Simulation summary

monteponite (cadmium monoxide) / r2SCAN+D3(BJ) (remark: doubtful: the gap is so narrow that the bands may be crossed or inverted) / theoretical band gap 0.06 eV [experiment: optical gap 2.2 eV]
LiScS2 (P3m1) / revM11 / onset of strong absorption (10 per μm) 8.754 eV / reflectance at 589 nm 10.67 % / refractive index at 589 nm 1.970 / extinction coefficient at 589 nm 0.000 / refractive index at 193 nm 2.236 / extinction coefficient at 193 nm 0.000
hexagonal molybdenum aluminum ruthenium nitride (Mo4AlRuN2) (#187), (1,1) superlattice / PET-MAD-S 1.6 (machine-learned potential) / bulk modulus 236 GPa
Mn2Fe4SnSi (P4/mmm), 1 + 1 superlattice / rMS-RPBEl / density of states within about 0.4 eV of the Fermi level 0.653 states/eV per atom / largest spin moment on one atom 3.235 μB
orthorhombic titanium tin nitride (Ti3SnN) (#63) / r2SCAN+SOC / density of states within about 0.4 eV of the Fermi level 0.594 states/eV per atom
trigonal Mg-Ag-Hg compound Mg2Ag3Hg (#164) / MACE-MPA-0 (machine-learned potential) / volume 18.8 Å³ per atom
KTaO3 (Pm-3m) / DFT-PBEsol / mean electron mass 0.39 electron masses [experiment: electron mass 0.5 m_e (density-of-states, degenerate n-type, Schottky barrier tunnelling)]
orthorhombic aluminum gallium selenide (AlGaSe3) (#25), (1,1) superlattice / PET-MAD-S 1.6 (machine-learned potential) / bulk modulus 33 GPa